First-principles data

We ran SG4 on Sn4P7N in #146 and found that its near-Fermi-level density of states (DOS, window half-width ≈ 0.4 eV) is 0.259 states/eV per atom.

We ran optB88-vdW on Ta3Ni in Pm-3n and found that its near-Fermi-level density of states (DOS, window half-width ≈ 0.4 eV) is 1.012 states/eV per atom.

When a neutral As interstitial in In2Al3PAs4 in I-4m2 (30-atom cell, from the pure elements) is calculated with hybrid DFT (HSE06) (remark: doubtful: it includes the strain energy of another functional's geometry), the formation energy is 3.02 eV.

When Ga6AlAs4Sb3 in #1 is calculated with DFT (r2SCAN), the lattice constant a is 4.156 angstrom, the unit-cell edge length b is 7.181 angstrom and the c lattice constant is 12.44 angstrom.

When the (10-10) facet of MgCuAs in #186 (7.1 Å film) is calculated with hybrid DFT (HSE06), the computed E_gap is 0.56 eV.

We ran HSEsol on the (010) surface of Hf5TaC6 in C2/m (4.9 Å film) and found that its near-Fermi-level density of states (DOS, window half-width ≈ 0.2 eV) is 0.327 states/eV per atom.

When K2NaNbSe4 in I-42m is calculated with DFT-PBEsol, the bulk elastic modulus is 18 GPa.

When the (100) facet of WMoC in #29 (9.0 Å film) is calculated with DFT-PBEsol, the near-Fermi-level density of states (DOS, window half-width ≈ 0.2 eV) is 0.619 states/eV per atom.

We ran r2SCAN+rVV10 on a neutral O vacancy (V(O)) (next to 2 Mg and 2 Ni) in MgNi2O5 in #20 (32-atom cell, from the pure elements) and found that its formation energy is 3.35 eV.

When a neutral Mg vacancy in MgAu3Cu in C2/c (30-atom cell) is calculated with DFT-PBEsol, the near-Fermi-level density of states (DOS, window half-width ≈ 0.4 eV) is 0.305 states/eV per atom.

When Au5Ag4Ge in #123 is calculated with MS1 (remark: doubtful: it includes the strain energy of another functional's geometry), the formation energy from the elements is -0.03 eV atom⁻¹.

When the (010) facet of Sr6S5Se in #12 (19.1 Å film) is calculated with DFT-PBEsol, the ionization energy is 4.08 eV.